First-principles data

Si–N bond cleavage in Si(OH)3-NHBH2 (a cluster model of SiBN) by HF2⁻ in aqueous solution (3 further explicit waters, etchant at 1 mol/L, associative path) was studied in ωB97M-V/C-PCM//B3LYP-D4 (remark: this method missed its lab check), where its complexation free energy at 25 °C (reactant complex minus separated reactants) equals 5.1 kJ/mol, its relative Gibbs energy of TS1 (Si-F formation, 25 °C, separated reactants taken as zero) equals 55.5 kJ/mol, its ΔG of the first intermediate (adduct) vs. separated reactants at 25 °C equals 29.1 kJ/mol, its second-intermediate free energy referenced to the free reactants (adduct, 25 °C) equals 74.6 kJ/mol, its Gibbs energy ΔG of the Si–N bond-breaking transition state TS3 at 25 °C referenced to infinitely separated reactants equals 74.3 kJ/mol and its ΔGPC relative to isolated reactants (T = 25 °C) equals -48.8 kJ/mol.
the aqueous cleavage of the Si-N bond of SiF3-N(SiH3)2 (a cluster model of silicon nitride) by water (helped by NH4⁺) (3 further explicit waters, etchant at 1 mol/L, associative path) was studied in LC-ωPBE-D3(BJ)/SMD//B3LYP-D4 (remark: this method missed its lab check), where its complexation free energy at 25 °C (reactant complex minus separated reactants) equals 32.2 kJ/mol, its relative Gibbs energy of TS1 (Si-O formation, 25 °C, separated reactants taken as zero) equals 41.3 kJ/mol, its ΔG of the first intermediate (adduct) vs. separated reactants at 25 °C equals 12.8 kJ/mol, its second-intermediate free energy referenced to the free reactants (adduct, 25 °C) equals 12.5 kJ/mol, its relative Gibbs energy of the third transition state (hydrogen transfer, 25 °C, separated reactants = 0) equals 35.4 kJ/mol and its ΔG(INT3, adduct) vs. separated reactants at 25 °C equals 13.4 kJ/mol.
Within ωB97M-V/SMD//B3LYP-D4, the Ge(OSiH3)2(SiH3)-SiH3 + H2O2 reaction in water (Ge–Si bond oxidation, cluster model of SiGe under native oxide) (3 further explicit waters, etchant at 1 mol/L, multistep oxidation) (remark: this method missed its lab check) is found to have a complexation free energy at 25 °C (reactant complex minus separated reactants) of 20.4 kJ/mol, a Gibbs energy of the first transition state relative to the separated reactants (Si-O forms, Ge-Si breaks and H transfer, 25 °C) of 95.4 kJ/mol, a G_INT − ΣG(isolated reactants) at 25 °C for the bond-broken intermediate with the vacated site unoccupied of 55.3 kJ/mol, a Gibbs energy of the second transition state relative to the separated reactants (Ge-O forms, O-O breaks and 2 H transfers, 25 °C) of 84.9 kJ/mol and a ΔGPC relative to isolated reactants (T = 25 °C) of -428.9 kJ/mol.
hydrolysis of the Si–Si bond in the SiGe cluster model SiH(GeH3)2-SiH3 in aqueous solution (3 further explicit waters, in pure water, direct path with no adduct) was studied in LC-ωPBE-D3(BJ)/SMD//B3LYP-D4 (remark: this method missed its lab check), where its complexation free energy at 25 °C (reactant complex minus separated reactants) equals 18.7 kJ/mol, its free energy of the first transition state (Si–O bond formation, Si–Si bond breaking and hydrogen transfer) with respect to the isolated reactants at 25 °C equals 161.0 kJ/mol, its G(intermediate) − G(separated reactants) at 25 °C (bond broken, new group on the center) equals 143.8 kJ/mol and its ΔGPC relative to isolated reactants (T = 25 °C) equals -28.7 kJ/mol.
Within ωB97M-V/C-PCM//B3LYP-D4, the rupture of the Ge–H bond in Ge(GeH3)2(OH)-H (a cluster representing germanium) on reaction with HF2⁻ in aqueous medium (3 further explicit waters, etchant at 1 mol/L, associative path) (remark: this method missed its lab check) is found to have a complexation free energy at 25 °C (reactant complex minus separated reactants) of 27.8 kJ/mol, a ΔG(separated reactants → intermediate adduct) at 25 °C of 37.3 kJ/mol, a Gibbs free energy of TS2 (Ge–H bond cleavage with H transfer) relative to the separated reactants at 25 °C of 120.0 kJ/mol and a ΔGPC relative to isolated reactants (T = 25 °C) of 10.0 kJ/mol.
Within ωB97M-V/C-PCM//B3LYP-D4, Ge–Si bond cleavage in GeH(OH)2-SiH3 (a cluster model of SiGe) by F⁻ in aqueous solution (3 further explicit waters, etchant at 1 mol/L, associative path) (remark: this method missed its lab check) is found to have a complexation free energy at 25 °C (reactant complex minus separated reactants) of 18.6 kJ/mol, a relative Gibbs energy of TS1 (Ge-F formation, 25 °C, separated reactants taken as zero) of 37.1 kJ/mol, a ΔG of the first intermediate (adduct) vs. separated reactants at 25 °C of 24.2 kJ/mol, a ΔG(isolated reactants → transition state 2) for cleavage of the Ge–Si bond at 25 °C of 119.0 kJ/mol, a Gibbs free energy of the second intermediate (bond cleaved, new group on the central atom) relative to the separated reactants at 25 °C of 113.7 kJ/mol and a relative Gibbs energy of the third transition state (hydrogen transfer, 25 °C, separated reactants = 0) of 121.0 kJ/mol.
Within ωB97M-V/C-PCM//B3LYP-D4, the aqueous cleavage of the Si-Si bond of Si(SiH3)(SnH3)(OH)-SiH3 (a cluster model of SiGeSn) by OH⁻ (3 further explicit waters, etchant at 1 mol/L, associative path) (remark: this method missed its lab check) is found to have a complexation free energy at 25 °C (reactant complex minus separated reactants) of -21.4 kJ/mol, a ΔG_TS1 referenced to the separate reactants (Si–O bond making and H transfer, T = 25 °C) of 29.0 kJ/mol, a ΔG of the first intermediate (adduct) vs. separated reactants at 25 °C of 14.3 kJ/mol, a Gibbs free energy of the second intermediate (bond cleaved, new group on the central atom) relative to the separated reactants at 25 °C of -10.1 kJ/mol, a relative Gibbs energy of the third transition state (hydrogen transfer, 25 °C, separated reactants = 0) of -6.0 kJ/mol and a ΔGPC relative to isolated reactants (T = 25 °C) of -104.7 kJ/mol.
the aqueous cleavage of the Si-H bond of SiH2(GeH3)-H (a cluster model of SiGe) by HF (3 further explicit waters, etchant at 1 mol/L, associative path) was studied in r2SCAN-D4/SMD//B3LYP-D4 (remark: this method missed its lab check), where its complexation free energy at 25 °C (reactant complex minus separated reactants) equals 27.0 kJ/mol, its ΔG(separated reactants → intermediate adduct) at 25 °C equals 70.6 kJ/mol, its Gibbs free energy of TS2 (Si–H bond cleavage with H transfer) relative to the separated reactants at 25 °C equals 69.8 kJ/mol and its ΔGPC relative to isolated reactants (T = 25 °C) equals -30.6 kJ/mol.
the oxidative attack of CH3C(O)OOH on the Si–H bond of the SiGeSn model cluster Si(SiH3)(SnH3)(OH)-H in aqueous solution (3 further explicit waters, etchant at 1 mol/L, multistep oxidation) was studied in ωB97M-V/SMD//B3LYP-D4 (remark: this method missed its lab check), where its complexation free energy at 25 °C (reactant complex minus separated reactants) equals 15.3 kJ/mol, its Gibbs activation energy ΔG‡ of TS1 measured from the separate reactants (2 H transfers with formation of the Si-O bond, 25 °C) equals 65.6 kJ/mol, its ΔG(separated reactants → intermediate adduct) at 25 °C equals 63.3 kJ/mol, its G(TS2) − G(separated reactants) for H–O bond making, Si–H and O–O bond breaking and H transfer at 25 °C equals 115.4 kJ/mol and its ΔGPC relative to isolated reactants (T = 25 °C) equals -420.7 kJ/mol.
Within DLPNO-CCSD(T)/CBS//B3LYP-D4 plus ωB97M-V/SMD solvation, the aqueous-phase reaction of OH⁻ with Si(OH)3-SiH3 (Si cluster model) that breaks the Si-Si bond (3 further explicit waters, etchant at 1 mol/L, associative path) (remark: this method missed its lab check) is found to have a complexation free energy at 25 °C (reactant complex minus separated reactants) of -14.2 kJ/mol, a ΔG_TS1 referenced to the separate reactants (Si–O bond making and H transfer, T = 25 °C) of 37.2 kJ/mol, a ΔG of the first intermediate (adduct) vs. separated reactants at 25 °C of 13.7 kJ/mol, a G_rel of the second TS (Si–Si bond rupture, 25 °C, zero at the isolated reactants) of 20.6 kJ/mol, a Gibbs free energy of the second intermediate (bond cleaved, new group on the central atom) relative to the separated reactants at 25 °C of -18.5 kJ/mol and a relative Gibbs energy of the third transition state (hydrogen transfer, 25 °C, separated reactants = 0) of -11.1 kJ/mol.
Within ωB97M-V/SMD//B3LYP-D4, the aqueous cleavage of the Si-N bond of SiF2-NH in the ring SiF2NH(SiH2NH)2 (a cluster model of silicon nitride) by HF with H3O⁺ (3 further explicit waters, etchant at 1 mol/L, its parts already together, associative path) (remark: this method missed its lab check) is found to have a complexation free energy at 25 °C (reactant complex minus separated reactants) of 29.2 kJ/mol, a ΔG of the first intermediate (adduct) vs. separated reactants at 25 °C of 6.6 kJ/mol, a Gibbs free energy of TS2 (2 H transfers) relative to the separated reactants at 25 °C of 22.0 kJ/mol, a second-intermediate free energy referenced to the free reactants (adduct, 25 °C) of -16.1 kJ/mol, a Gibbs energy ΔG of the Si–N bond-breaking transition state TS3 at 25 °C referenced to infinitely separated reactants of -8.1 kJ/mol and a ΔGPC relative to isolated reactants (T = 25 °C) of -88.2 kJ/mol.
the aqueous cleavage of the Si-O bond of Si(OH)3-OH by OH⁻ (3 further explicit waters, etchant at 1 mol/L, associative path) was studied in DLPNO-CCSD(T)/CBS//B3LYP-D4 plus ωB97M-V/SMD solvation (remark: this method missed its lab check), where its complexation free energy at 25 °C (reactant complex minus separated reactants) equals -8.2 kJ/mol, its relative Gibbs energy of TS1 (Si-O formation, 25 °C, separated reactants taken as zero) equals 43.3 kJ/mol, its ΔG(separated reactants → intermediate adduct) at 25 °C equals 12.1 kJ/mol, its ΔG(isolated reactants → transition state 2) for cleavage of the Si–O bond at 25 °C equals 41.1 kJ/mol and its ΔGPC relative to isolated reactants (T = 25 °C) equals -12.0 kJ/mol.